With GGA-PBEsol, we obtain for Au₅Cu (Cmmm) an average volume per atom of 16.2 Å³/atom. With AM05, we obtain for PbFCl-type BaFI (100) (t_film = 11.5 Å) a γ_surf of 0.34 J/m^2. With GGA-PBEsol, we obtain for Ra₂SrPo₃ (101̄0) (P3̄m1) (t_film = 4.4 Å) a valence band maximum below the vacuum level of 4.28 eV. Calculations on HfNb₂Sb (001) (Cmcm) (t_film = 3.6 Å) with AM05 (remark: doubtful: it includes the strain energy of another functional's geometry) yield a γ_surf of 2.09 J/m^2. Calculations on As_O (site 2 of 2) in NaHgPO₄ (Cmcm) (on 1 of 16 sublattice sites) with optB88-vdW yield a net spin magnetization integrated over the cell of 1 Bohr magnetons and a maximum atom-resolved spin moment of 0.391 Bohr magnetons. With rev-vdW-DF2, we obtain for ordered ZrTe₀.₅Se₁.₅ (Pmn2₁) an average volume per atom of 27.3 Å³/atom. With GGA-PBEsol, we obtain for VCo₅ (Cmmm) (remark: doubtful) a formation enthalpy of -0.07 eV atom⁻¹. With r2SCAN+rVV10, we obtain for Ra_Cs in Cs₂NaFeBr₆ (I4/mmm) (on 1 of 6 sublattice sites) (remark: not the ground state) a substitution energy of -2.39 eV. Calculations on LaRhGa (101̄0) (P6̄2m) (t_film = 12.3 Å) with HSE yield a D(E) averaged from about 0.2 eV below to about 0.2 eV above E_F of 0.618 states/eV per atom. Calculations on YScPt4Al2 (P-6m2) with GGA-PBEsol yield a D(E) averaged from about 0.4 eV below to about 0.4 eV above E_F of 0.497 states/eV per atom. With r2SCAN+D3(BJ), we obtain for Pb_Ga (next to 1 As, 2 P and 1 Sb) in Ga₃PAsSb (Pmn2₁) (on 1 of 12 sublattice sites) (remark: doubtful: it includes the strain energy of another functional's geometry) a substitution energy of 1.70 eV. Calculations on ordered In₀.₈Al₀.₂As (100) (I4̄) (t_film = 9.5 Å) with r²SCAN yield a valence band maximum below the vacuum level of 4.79 eV. Calculations on C_N (next to 3 W and 3 Y) in YWN₂ (Pnma) (on 1 of 16 sublattice sites) with LDA (remark: doubtful: it includes the strain energy of another functional's geometry) yield a substitution energy of 2.44 eV. Calculations on Na₂AgCl₃ (001) (I4/mmm) (t_film = 8.3 Å) with HSE yield a mean nearest-neighbor separation of 2.768 Å, a slab thickness d between the centres of the outermost atoms of 5.661 Å and a minimum interatomic distance of 2.722 Å. Calculations on Cs₃Ag₂Cl₃IBr (I4̄m2) with GGA-PBEsol yield a m_e* of 0.36 m_e. Calculations on ScAsTe (P4/nmm) with PET-MAD-S 1.6 (machine-learned potential) yield an average volume per atom of 22.1 Å³/atom.